{"formula": "Zn3BeTe4", "sg": "P-43m", "xc": "DD-r2SCANH with spin-orbit coupling", "difference between the lowest direct and fundamental band gaps (E_dir − Eg) in DD-r2SCANH [eV]": 0.02}
{"formula": "manganese boride (Mn₅B₆)", "sg": "Cmmm", "xc": "r2SCAN", "maximum on-site magnetic moment [μ_B]": 2.43, "saturation magnetisation μ_0M_s [T]": 1.46, "absolute value of the spin polarization at EF [%]": 23, "energy by which FM order is favored over the best competing order [meV per magnetic atom]": 8}
{"formula": "intermetallic Li₂Mg₂Ag₅", "sg": "P1̄", "xc": "r2SCAN", "volume per atom [Å3/atom]": 17}
{"formula": "lanthanum tantalum oxide (La₆TaO₁₂)", "sg": "R3̄", "xc": "r2SCAN+rVV10", "total magnetic moment per atom [Bohr magnetons per atom]": 0.1}
{"formula": "lanthanum cobalt oxide (La₆CoO₁₂)", "sg": "R3̄", "xc": "r2SCAN+rVV10", "maximum on-site magnetic moment [μ_B]": 1.90, "saturation magnetisation μ_0M_s [T]": 0.12, "energy by which FM order is favored over the best competing order [meV per magnetic atom]": 4}
{"formula": "indium tellurate", "sg": "P4₂/mnm", "xc": "r2SCAN", "B0 [GPa]": 184}
{"formula": "copper cadmium phosphide (Cu₂Cd₃P₁₀)", "sg": "R3m", "xc": "HSE06", "calculated band gap [eV]": 1.5}
{"formula": "intermetallic CaPtZn₂", "sg": "Pnma", "case": "Va_Ca[0]", "xc": "r2SCAN", "net magnetic moment of the vacancy supercell relative to the pristine supercell [μ_B]": 0.00}
{"formula": "palladium boride (Pd₁₃B₂)", "sg": "P1̄", "case": "(0 1 0) slab", "xc": "r2SCAN", "specific surface energy [J/m2]": 1.7}
{"formula": "Sn4GeTe4Se", "sg": "R3m", "xc": "the study of doping limits (r2SCAN+rVV10, against HSE06's band edges)", "n-type doping limit below the conduction band minimum [eV]": 0.59, "p-type doping limit relative to the valence band maximum [eV]": -0.74}
{"formula": "Ga7Al24RuN32", "sg": "Cm", "xc": "r2SCAN", "volume per atom [Å3/atom]": 11}
{"formula": "hafnium zirconium carbide (HfZrC)", "sg": "C2/m", "case": "(2 0 1) slab", "xc": "r2SCAN", "specific surface energy [J/m2]": 2.0}
{"formula": "calcium yttrium palladium boride (CaYPd₈B₂)", "sg": "P6/mmm", "xc": "r2SCAN", "volume per atom [Å3/atom]": 16}
{"formula": "terbium(III) selenide", "sg": "Pnma", "xc": "HSE06", "remark": "without spin-orbit coupling", "hole Fermi surface complexity factor (HSE06)": 1.2, "smallest principal hole effective mass (HSE06) [m_0]": 0.32, "largest eigenvalue of the HSE06 hole effective mass tensor [m_0]": 1.59, "minimum same-k energy spacing between the topmost valence band and the next near the valence band maximum in HSE06 [eV]": 0.28, "assured hole Fermi surface complexity factor (HSE06)": 1.2, "assured hole density-of-states effective mass (HSE06) [m_0]": 0.66}
{"formula": "CoGa7Al24N32", "sg": "Cm", "xc": "r2SCAN", "remark": "the magnetic order is undecided", "maximum on-site magnetic moment [μ_B]": 2.67, "saturation magnetisation μ_0M_s [T]": 0.07, "energy by which FM order is favored over the best competing order [meV per magnetic atom]": 0.0}
{"formula": "lithium hafnium nitride (LiHf₄N₅)", "sg": "I4/m", "xc": "r2SCAN", "density ρ [g/cm3]": 11.68, "energy above the lowest-energy combination of other phases [meV/atom]": -8, "cohesive energy per atom [eV atom⁻¹]": 6.95, "electronic density of states at the Fermi level N(EF) [per eV per atom]": 0.19}
{"formula": "CaGaSn", "sg": "P63/mmc", "xc": "r2SCAN", "elastic shear modulus [GPa]": 33, "E [GPa]": 81}
{"formula": "LaAsO₃", "sg": "P2₁/m", "xc": "G₀W₀@r2SCAN", "calculated difference between the direct and fundamental G0W0 band gaps without excitonic effects [eV]": 0.00}
{"formula": "Hf₂SiPTe₂", "sg": "P4̄m2", "xc": "r2SCAN+rVV10", "volume per atom [Å3/atom]": 22}
{"formula": "Sc₃AsS₂", "sg": "Immm", "xc": "r2SCAN+rVV10", "E_form [eV atom⁻¹]": -2.0}
{"formula": "titanium vanadium selenide (TiV₂Se₄)", "sg": "C2/m", "xc": "r2SCAN", "maximum on-site magnetic moment [μ_B]": 2.10, "saturation magnetisation μ_0M_s [T]": 0.00, "energy by which FM order is favored over the best competing order [meV per magnetic atom]": -87}
{"formula": "Co2PdNb4Se12", "sg": "C2/m", "xc": "r2SCAN+rVV10", "density ρ [g/cm3]": 6.32, "energy above the lowest-energy combination of other phases [meV/atom]": -6, "cohesive energy per atom [eV atom⁻¹]": 4.69, "electronic density of states at the Fermi level N(EF) [per eV per atom]": 0.10}
{"formula": "Sr2Ag2Al", "sg": "Fdd2", "xc": "r2SCAN", "total magnetic moment per atom [Bohr magnetons per atom]": 0.0}
{"formula": "strontium thorium oxide (Sr₂ThO₄)", "sg": "Pbam", "xc": "PBEsol", "mean specific surface energy of the Wulff polyhedron [J/m2]": 0.89, "Wulff area fraction of the main facet family [%]": 32, "equilibrium morphology flatness": 1.03, "particle elongation (Gibbs–Wulff construction)": 1.032, "Wadell sphericity of the Wulff polyhedron": 0.93, "formation energy ΔEf for a 5 nm crystallite [eV atom⁻¹]": -3.153}
{"formula": "BaErAl3SiO3N4", "sg": "P63mc", "xc": "r2SCAN+rVV10", "remark": "4f levels left out", "calculated band gap [eV]": 3.2}
{"formula": "Sb₃Te₂(0001) surface", "sg": "R3̄m", "xc": "r2SCAN", "specific surface energy [J/m2]": 0.1}
{"formula": "lanthanum zinc germanide (LaZn₃Ge)", "sg": "Cmcm", "xc": "r2SCAN+rVV10", "E_form [eV atom⁻¹]": -0.5}
{"formula": "Ag₂InBSe₄", "sg": "I4̄", "xc": "an optimally tuned hybrid with spin-orbit coupling", "calculated band gap [eV]": 1.8}
{"formula": "chromium titanium telluride (CrTiTe₅)", "sg": "P2₁/m", "xc": "r2SCAN+rVV10", "interlayer sliding barrier [meV/Å^2]": 6.36, "interlayer slip barrier (harder-to-shear interface if there are two) [meV/Å^2]": 6.36}
{"formula": "La6Pb3N2", "sg": "I4/mmm", "xc": "r2SCAN", "E_surf of the energetically most favourable (001) termination [J/m2]": 0.41, "work function Φ of the (001) surface (lowest-energy termination) [eV]": 2.88}
{"formula": "calcium tantalum oxide (CaTaO₄)", "sg": "P1̄", "xc": "r2SCAN+rVV10", "volume per atom [Å3/atom]": 14}
{"formula": "cadmium beryllium sulfide (Cd₄BeS₅)", "sg": "I4̄", "xc": "r2SCAN+rVV10", "density ρ [g/cm3]": 4.60, "energy above the lowest-energy combination of other phases [meV/atom]": 21, "cohesive energy per atom [eV atom⁻¹]": 3.31}